crystal & symmetry & case & functional & remark & result \\
\hline
polar o-Hf0.5Zr0.5O2 with 3.12% of the cations replaced by Si & - & cell and ions relaxed to zero stress, single Zr16Hf15SiO64 SQS cell, single-domain state, 1 along the long axis, 3 along P measured from the fluorite phase & r2SCAN+rVV10 & not checked against measurements & piezoelectric strain constant d33 -1.8 pm/V; piezoelectric strain constant d31 -2.4 pm/V; piezoelectric strain constant d32 -2.5 pm/V; piezoelectric strain constant d15 -1.9 pm/V; piezoelectric strain constant d24 8.1 pm/V; film piezoelectric modulus d33,f under substrate clamping, along c -3.48 pm/V \\
Lu3NiGa5 & P-62m & after r2SCAN structural relaxation & r2SCAN + spin-orbit coupling & - & product of bulk resistivity and electron mean free path for current along a, with constant mean free path 30.0 ×10⁻¹⁶ Ω m²; ρλ along the c axis at constant λ 26.0 ×10⁻¹⁶ Ω m²; ρ0λ from the directionally averaged conductivity in the constant-mean-free-path approximation 28.5 ×10⁻¹⁶ Ω m² \\